Calculated properties

triclinic Ba4Cu4SSe4Te (space group P-1, no. 2); PET-OMat-S+D3(BJ) (machine-learned potential) (remark: doubtful: the cell and its end members may not have kept one structure); enthalpy of mixing ΔH_mix from the C2/m end members Ba2Cu2SSe2 and Ba2Cu2TeSe2 12.98 meV per atom